Calculated properties

monoclinic Si8 Ti3 W1 (C2), neutral interstitial oxygen, periodic cell with 36 atoms by r2SCAN -> largest shift of a host atom 0.330 Å
tetragonal C1 Ge1 Si2 (P-4m2), antimony atom occupying a germanium lattice site, sublattice concentration 1/8 by PBEsol -> density of states within about 0.4 eV of the Fermi level 0.167 states/eV per atom
CdO (F-43m), (110) surface, 7.1 Å film by PBE (remark: doubtful: it includes the strain energy of another functional's geometry) -> surface energy 0.7 J/m2; vs measured: CdO (Fm-3m): mean surface energy = 0.5 J/m² (rough surface enthalpy from heat of dissolution of powder, heat of solution calorimetry)
rhombohedral In1 N4 Sc3 (R-3m), carbon atom occupying a nitrogen lattice site (next to 3 In and 3 Sc), x_C = 25% by PBEsol (remark: doubtful) -> net spin moment of the cell 0.182 μB, largest spin moment on one atom 0.113 μB
triclinic B1 Be1 Li1 O3 (010) surface (P-1), 7.9-Å-thick slab by PBE (remark: doubtful: it includes the strain energy of another functional's geometry) -> surface energy 1.4 J/m2
monoclinic Ge1 Ni4 Pt2 Si5 (Pm) by SevenNet-0 (machine-learned potential) -> bulk modulus 152 GPa
MgZnO2 (P3m1), (11-20) surface, 8.2 Å film by LDA -> ionization energy 6.1 eV
Sb2SeTe2 (P21/m) by PBE+SOC (remark: doubtful: it includes the strain energy of another functional's geometry) -> formation energy -0.2 eV/atom